Calculations on Ge-substituted GaP (F-43m, 3.12% Ge occupancy on the P site, 7.7×10²⁰ cm⁻³) (periodic charge-neutral doping, pristine r2SCAN lattice constants, SOC not included) with r²SCAN (remark: not checked against measurements) yield an rms hole–defect scattering matrix element of the dopant multiplied by supercell volume Ω, for q = 0.58 Å⁻¹ at 0.27 eV from the valence band maximum of 110 eV Å³.
With r²SCAN, we obtain for N-substituted ZnTe (F-43m, 3.12% N occupancy on the Te site, 5.6×10²⁰ cm⁻³) (periodically repeated neutral impurity, at the pure host's r2SCAN+rVV10 lattice constants, SOC not included) (remark: not checked against measurements) an rms hole–defect scattering matrix element of the dopant multiplied by supercell volume Ω, for q = 0.52 Å⁻¹ at 0.21 eV from the valence band maximum of 66 eV Å³.
With LAK on r2SCAN geometries, we obtain for heavily zinc-doped AlSb (F-43m, 1.1×10²¹ dopant atoms/cm³ on 6.25% of the aluminum sites) (periodically repeated neutral impurity, at the pure host's r2SCAN+rVV10 lattice constants, SOC not included) (remark: not checked against measurements) an rms hole–defect scattering matrix element of the dopant multiplied by supercell volume Ω, for q = 0.72 Å⁻¹ at 0.22 eV from the valence band maximum of 92 eV Å³.
With r²SCAN, we obtain for ZnTe (F-43m) with As on 6.25% of the Te sites (1.1×10²¹ cm⁻³) (periodic array of neutral dopants, at the undoped r2SCAN+rVV10 lattice, no spin-orbit coupling) (remark: not checked against measurements) an rms hole–defect scattering matrix element of the dopant multiplied by supercell volume Ω, for q = 0.73 Å⁻¹ at 0.23 eV from the valence band maximum of 68 eV Å³.
Calculations on Be-substituted AlSb (F-43m, 3.12% Be occupancy on the Al site, 5.4×10²⁰ cm⁻³) (periodically repeated neutral impurity, at the pure host's r2SCAN+rVV10 lattice constants, SOC not included) with HSE06 on r2SCAN geometries (remark: not checked against measurements) yield an rms hole–defect scattering matrix element of the dopant multiplied by supercell volume Ω, for q = 0.51 Å⁻¹ at 0.21 eV from the valence band maximum of 31 eV Å³.
Calculations on CdTe (F-43m) with Sb on 6.25% of the Te sites (9.0×10²⁰ cm⁻³) (periodic array of neutral dopants, at the undoped r2SCAN+rVV10 lattice, no spin-orbit coupling) with HSE06 on r2SCAN geometries (remark: not checked against measurements) yield an rms hole–defect scattering matrix element of the dopant multiplied by supercell volume Ω, for q = 0.68 Å⁻¹ at 0.19 eV from the valence band maximum of 180 eV Å³.